DFT results

DFT-r2SCAN run on Hf1 Ni2 Sb1 in P6_3/mmc, #194 finished: heat of formation = -0.54 eV/atom